crystal & space group & system & functional & calculated band gap [eV] & experiment \\
\hline
(100)-oriented K2SnBr4 surface & C2/m & thickness t = 12.4 Å & HSE06 hybrid DFT & 3.57 & - \\
WRh & P4/mmm & - & DFT-LDA & 0.00 & WRh (phase not stated): band gap = 0 eV (a metal, no gap) \\
Rh2NiGe & Fm-3m & - & r2SCAN meta-GGA & 0.00 & - \\
Ga4AlP4Sb & Cm & - & HISS+SOC & 1.67 & - \\
(100)-oriented Co2NiAl5 surface & I4mm & thickness t = 5.9 Å & v2-sregTM & 0.00 & - \\
(110)-oriented Cs2NaTiCl6 surface & Fm-3m & thickness t = 10.9 Å & HSE06 hybrid DFT & 2.32 & - \\
NpSb2 & Cmce & - & HSE06 hybrid DFT & 0.00 & - \\
LaZnAs2 & - & (100) film, about 8 Å thick (on the ordered crystal's own axes), with Ag for the outermost Zn & HSE06 hybrid DFT & 0.00 & - \\
Ga2PAs & P21/m & - & r2SCAN meta-GGA & 0.69 & GaP0.5As0.5 (alloy, F-43m): band gap = 2.05 eV \\
(11-20)-oriented MgInVCl6 surface & P312 & thickness t = 12.6 Å & N12-SX & 2.31 & - \\
(110)-oriented V8Au surface & I4/mmm & thickness t = 6.3 Å & HSE06 hybrid DFT & 0.00 & - \\
Ti2Nb5Mo & I4/mmm & (100) surface, 4.6 Å film & SOGGA & 0.00 & - \\
Cu2Bi2HfO4SeS & Cmcm & - & HSE06 hybrid DFT & 1.33 & - \\
(001)-oriented Hf2V2C3 surface & C2/m & thickness t = 14.9 Å & HSE06 hybrid DFT & 0.00 & - \\
Mg2ZnCd3SeSTe4 & Cm & - & HSE12s & 1.96 & - \\
Cs2TeO4 (cesium tellurate) & I4/mmm & - & LAK & 1.79 & - \\